Simulation summary

Formula	Symmetry	Case	Method	Result
Au4PbSnP4	Amm2	-1.5% equibiaxial strain in (001)	PBE	strain energy 5.109 meV/atom; ⟨σ∥⟩ (tension positive) -2.674 GPa
ordered Ga1.5Al0.5O3	Cm	+1.5% [100]/[010] shear strain	SevenNet-0 (machine-learned potential)	strain energy 0.652 meV/atom; τ 1.320 GPa
ordered Hf0.5Zr0.5O2	P-4m2	-1.2% equibiaxial strain in (100)	PBE	strain energy 2.868 meV/atom; ⟨σ∥⟩ (tension positive) -3.287 GPa
alpha-sodium alanate	-	(001)-plane biaxial strain: -4.5%, cell clamped out of plane	PBE+D3	strain energy 10.20 meV/atom; ⟨σ∥⟩ (tension positive) -3.207 GPa
SnSi4C5	P3m1	-3.6% biaxial strain in the (0001) plane	PBEsol	strain energy 50.35 meV/atom; ⟨σ∥⟩ (tension positive) -20.74 GPa
In3Al3AsSb5	Pmm2	+2% equibiaxial strain in (001)	PBEsol	strain energy 5.217 meV/atom; ⟨σ∥⟩ (tension positive) 1.335 GPa
HfTi2VO8	Cmmm	-1.6% equibiaxial strain in (010)	PET-OMat-S (machine-learned potential)	strain energy 10.47 meV/atom; ⟨σ∥⟩ (tension positive) -9.834 GPa
tetragonal barium titanate	P4mm	ε_[110] = -1.2%, uniaxial	SevenNet-l3i5 (machine-learned potential)	strain energy 1.349 meV/atom; uniaxial stress (tension positive) -2.671 GPa
InGaPAs	R3m	(0001)-plane biaxial strain: +3.6%, cell clamped out of plane	MACE-MPA-0 (machine-learned potential)	strain energy 26.74 meV/atom; ⟨σ∥⟩ (tension positive) 4.353 GPa
perovskite lanthanum lutetium oxide	-	ε_[001] = +2%, uniaxial	MACE-MPA-0+D3(BJ) (machine-learned potential)	strain energy 3.287 meV/atom; uniaxial stress (tension positive) 3.719 GPa
hcp ruthenium	-	-1% equibiaxial strain in (0001)	PET-OMat-S (machine-learned potential)	strain energy 5.540 meV/atom; ⟨σ∥⟩ (tension positive) -6.515 GPa
ordered Ga0.625Al0.375N	Cm	ε_[001] = -1%, uniaxial	PET-OMat-S (machine-learned potential)	strain energy 0.905 meV/atom; uniaxial stress (tension positive) -2.573 GPa